DFT results

HSE06 on r²SCAN geometries gives ZnO (P63mc) with Lu on 6.25% of the Zn sites (2.6×10²¹ cm⁻³) (periodic array of neutral dopants, at the undoped r2SCAN lattice, no spin-orbit coupling) (remark: not checked against measurements) an electron–dopant coupling strength (RMS matrix element × cell volume, Δk = 0.60 Å⁻¹, 1.05 eV from the CB edge) of 33 eV Å³.
LAK on r²SCAN geometries predicts that an O atom (bonded to 1 In, 1 Ga and 1 Zn; 3.00 Å from the defect) at an O vacancy (charge +2; the missing O was bonded to 1 In, 1 Ga and 1 Zn; nearest metals In at 2.4 Å, Zn at 2.4 Å, Ga at 3.2 Å, Ga at 3.3 Å and In at 3.4 Å) in non-crystalline In–Ga–Zn oxide with [In]:[Ga]:[Zn] = 1:3:2 (remark: such values missed their lab check; a learned potential made the glass; includes a lasting rearrangement of the glass) has a ¹⁷O C_Q of 5.80 MHz.
r²SCAN+rVV10 gives the etch step COF2(g) → COF (on 1 O and 1 Zn) + F (on 2 Zn) (COF2 breaking its C-F bond) on pristine wurtzite ZnO(10-10) (1.34 nm² surface cell) (remark: not checked against measurements; the path starts from an adduct; the saddle covers only a later part of the step; the saddle covers only part of the step) an energy barrier for the reverse reaction of 1.04 eV.
r²SCAN+rVV10 gives the reaction Hf(NMe2)3* + F* → Hf vacancy + HfF(NMe2)3(g) at a top Hf atom (originally bonded to 5 F and 1 O) on amorphous HfO2 with 6.7 F per nm² (1.19 nm² cell) (remark: not checked against measurements; one patch of a glass that a learned potential made; the surface is metastable, as it has a lower form) a desorption energy (E_des) of the etch product of 4.83 eV.
LC-ωPBE-D3(BJ)/SMD//B3LYP-D4 with no outer waters gives the aqueous conversion of [Ni(C6H4O2)2(H2O)2]²⁻ (octahedral, triplet, ligand bound by 4 phenolic O) to [Ni(C6H4O2)2]²⁻ (tetrahedral, triplet, ligand bound by 4 phenolic O) (balanced by liquid water; ligand, in any protonation state: catecholate) (remark: not checked against measurements) a ΔG° at 25 °C of -13.0 kJ/mol.
r²SCAN+rVV10 gives a C atom (bonded to 3 H and O; one of 3 alike) of gaseous (cyclopentadienyl)trimethoxotitanium (TiCp(OMe)3) (free molecule) a minimum bond distance r_min(C–H) of 1.09 Å, a distance from C to its farthest bonded H neighbor of 1.10 Å and a carbon–oxygen bond length of 1.39 Å.
B3LYP-D4/C-PCM predicts that the third transition state in the aqueous cleavage of the Sn-O bond of Sn(CH3)(OH)2-OSn(OH)2CH3 (a cluster model of a tin-oxo resist) by H2PO4⁻ (3 further explicit waters, etchant at 1 mol/L, a path on which the metal first binds the new group; at this point: Sn-O breaks) has a length of the Sn–O bond to the leaving group of 3.104 Å and a magnitude of the imaginary wavenumber of 125 cm^-1.
optB88-vdW//rev-vdW-DF2 predicts that the reaction SiCH3* → CH3* + Si* on Ru/Si-terminated CsCl-type RuSi(110) (remark: the same calculation in rev-vdW-DF2 missed its lab check) has a forward activation barrier from the adsorbed reactant of 1.41 eV.
r²SCAN+rVV10 gives the reaction Al* + PMe3(g) → Al(PMe3)* at a top Al atom (originally bonded to 4 F and 2 O) on a-AlOF (surface: rebuilt, cell area: 1.39 nm²) (remark: not checked against measurements; a state may be metastable; one site of one small amorphous model) a ΔE of ligand uptake of -1.00 eV.
rev-vdW-DF2 gives MoCl on N-precovered Mo(110) (7.1 N/nm²) (surface cell area 1.12 nm²) a Bader net charge Q_ads of 0.76 e, a work-function difference between the surface with and without the adsorbate of -0.05 eV and a maximum harmonic vibrational wavenumber of the adsorbate of 416 cm^-1.
PBEsol gives Sn on the Ni site at the Σ3 (112)[1-10] symmetric tilt grain boundary of CsCl-type NiAl (1.24 solute atoms/nm²) (remark: not checked against measurements) an E_seg (best site, relative to the matching site in bulk NiAl, negative if bound) of -0.73 eV.
HSE06 on r²SCAN+rVV10 geometries predicts that monoclinic HfO2, space group P21/c, doped with magnesium (3.12% of cation sites) and containing 1.56% compensating oxygen vacancies (-1% biaxial strain relative to the polar phase's (001) plane, lowest-energy orientation for this phase, one Hf31MgO63 SQS cell) (remark: not checked against measurements) has a calculated E_gap (counting any defect levels) of 5.65 eV.
r²SCAN+rVV10 predicts that the etch step (*O)3Si(OH) + H2O(g) → (*O)2Si(OH)2 + *OH (H2O breaking the Si-O back bond) on amorphous SiO2 with 2.1 OSiMe3 and 2.1 OH per nm² (at the Si that starts bonded to O at 1.60, O at 1.61, O at 1.62 and O at 1.65 Å, whose 1.65 Å bond breaks, 1.45 nm² cell) (remark: one patch of a glass that a learned potential made; one site of one small amorphous model) has a vacuum-aligned HOMO level of the starting slab of -7.00 eV, an energy of the lowest unoccupied state of the initial slab, referenced to vacuum of -1.40 eV and a dipole change Δμ per cell along the outward surface normal (TS minus starting surface) of 0.68 e Å.
rev-vdW-DF2 predicts that CFO* dissociation to CO* + F* at the (111) surface of rhodium (remark: the saddle is mainly another motion than the bond's breaking) has a C-F separation at the saddle point for the dissociating bond of 1.44 Å, an absolute value of the transition-state imaginary frequency, frozen slab of 30 cm^-1, a net QTAIM charge on the adsorbate in the transition state of -0.37 e and an E_ZPE(TS) − E_ZPE(IS) of -0.03 eV.
r²SCAN on r²SCAN+rVV10 geometries gives an Al vacancy at the 180° domain wall on (10-10) in wurtzite AlN (IDB* boundary (zigzag), defect carrying charge -3, sheet density of one defect per 93 Å², wall translated with a flat profile) (remark: not checked against measurements) a DW migration barrier, defect-free, same wall area of 3.110 eV.
LAK with a full core hole on r²SCAN geometries gives an O atom (neighbours Ga at 1.86 Å (which has 4 O), Ga at 1.91 Å (4 O), Zn at 2.06 Å (4 O)) in amorphous In-Ga-Zn oxide (In:Ga:Zn = 1:1:4) (defect-free, quenched sample 3, 1 eV broadening, energy scale calibrated to ZnO's measured peak) (remark: such values missed their lab check; a learned potential made the glass) an onset energy of the oxygen K-edge NEXAFS spectrum at the 0.25 Mb level of 532.75 eV, a spectral centroid Ec of the oxygen K-edge absorption in the range 528 to 548 eV of 538.27 eV, an energy position of peak 1 of 2 in the O K-edge X-ray absorption near-edge structure of 534.7 eV and an E_peak (O K-edge XAS, 2nd of 2 peaks) of 537.1 eV.
RPBE//rev-vdW-DF2 gives the reaction SiOCH3* → CH3O* + Si* on Si-terminated TaSi2(10-12) a forward activation barrier from the adsorbed reactant of 0.97 eV.
one-shot HSE06 on r²SCAN+rVV10 orbitals and geometries predicts that a free-standing (101) film of 8 cation layers cut from polar orthorhombic (Pca21) ZrO2 (polar axis c, with 2 × (OH⁻ added on the positive face and H⁺ added on the negative face) per 37 Å² cell) (remark: not checked against measurements; it may have no barrier to the lower form; sensitive to the arrangement of H; only metastable) has a Δ(E_vac − E_VBM) relative to the bare film (bulk VBM, mean of the two faces) of -1.23 eV.
B2GP-PLYP-D3(BJ)//ωB97X-D3(BJ) gives the gas-phase dissociative ionization e⁻ + SnF4(NHMe2) → SnF4⁺ + HNMe2 + 2 e⁻ (remark: not checked against measurements) a 0 K thermochemical threshold energy of 15.73 eV.
transition-state theory on r²SCAN+rVV10 predicts that WF6 adsorbed on clean Co(0001) surface (0.84 nm² supercell) has an Arrhenius Ea for molecular desorption at 250 °C of 0.75 eV, a log10 of the prefactor of molecular desorption in s⁻¹ at 250 °C of 16.9, a 150 °C rate constant for desorption as the intact molecule, as log10(k/s⁻¹) of 8.0, a 250 °C rate constant for desorption as the intact molecule, as log10(k/s⁻¹) of 9.7, a 350 °C rate constant for desorption as the intact molecule, as log10(k/s⁻¹) of 10.9 and a 450 °C rate constant for desorption as the intact molecule, as log10(k/s⁻¹) of 11.6.
rev-vdW-DF2 predicts that the reaction SiCl3N(C(CH3)(NCH3))(CH3)* → Me-amd* + SiCl3* on Ni-terminated δ-Ni2Si(100) (axes b < a < c) (Me-amd: N,N'-dimethylacetamidinate) (remark: this method missed its lab check; a lower, chelated state may have been missed; DFT didn't follow the whole path; further bonds break past the saddle) has a forward activation barrier from the adsorbed reactant of 0.34 eV.
scalar-relativistic LDA predicts that the P + Sb system (two neutral atoms in free space) (b = 0 trajectory on the lowest electronic state found, as a function of relative translational energy) (remark: not checked against measurements) has a closest-approach distance at 1000 eV of 0.564 Å.
r2SCAN predicts that the substitutional Ti-P pair (both on Cu sites) in Cu (Fm-3m) (cell with 108 lattice sites, actual separation 2.52 Å, nominal site separation 2.53 Å, 4 mutual host neighbours) has a change in total relaxation volume on association of the two defects of 0.2 Å3, a largest displacement among the host lattice atoms of 0.09 Å, a q_Bader(Ti) of 1.39 e, a minimum Ti-Cu distance of 2.57 Å, an off-center displacement of Ti of 0.08 Å and a q_Bader(P) of -0.69 e.
HSE06 predicts that Al on Si's site next to Au on Si's site in diamond cubic Si (Fd-3m) (charge +1, spin 1/2, about Cs symmetry, nucleus: Si with 4 Si at 2.33 to 2.36 Å, 6.17 Å from the atom with the most spin, mean of 2 alike) (remark: the isotropic part lacks core polarization) has a smallest-magnitude principal value of the ²⁹Si hyperfine tensor of -2.24 MHz, a ²⁹Si hyperfine parameter A2 (principal values ordered by magnitude) of -3.02 MHz and a largest-magnitude principal value of the ²⁹Si hyperfine tensor of -14.8 MHz.